First-principles data

amorphous InGaZnO4, Zn atom (bonded to 4 O; to 5 O without the defect; 2.58 Å from the defect) at an O vacancy (charge +2; the missing O was bonded to 1 In and 3 Zn; nearest metals Zn at 2.0 Å, Zn at 2.1 Å, In at 2.3 Å, Zn at 2.6 Å and In at 3.2 Å); r²SCAN (remark: such values missed their lab check; a learned potential made the glass); quadrupole coupling C_Q of ⁶⁷Zn: -15.1 MHz; field-gradient asymmetry η: 0.49
OH-covered a-Ta2O5 with 4.7 OH nm⁻², reaction O-H* + O-Hf(NMe2)3* → (O)2Hf(NMe2)2* + HNMe2 (later ligand exchange; following O-H* + Hf(NMe2)4 → O-Hf(NMe2)3* + HNMe2; the grafted Hf is bonded to one O and one OH of the surface), surface cell area 1.27 nm²; ωB97M-V//r2SCAN+rVV10 (remark: not checked against measurements; one patch of a glass that a learned potential made); desorption energy of the gaseous product: 1.86 eV